Simulation summary

La3Ge2Si(021) (space group Cmcm) / r²SCAN / adsorption energy of whole N2 in r2SCAN -0.89 eV